Calculated properties

rev-vdW-DF2 run on SnS in Imm2, orthorhombic finished: formation energy per atom = -0.54 eV per atom [experiment: SnS (Pnma): formation enthalpy -24 kcal/mol (298 K)]
r²SCAN run on Si2CN4 in Aea2, orthorhombic, +1% [010] uniaxial strain (remark: doubtful) finished: hole effective mass m_h* harmonically averaged over directions = 2.297 mₑ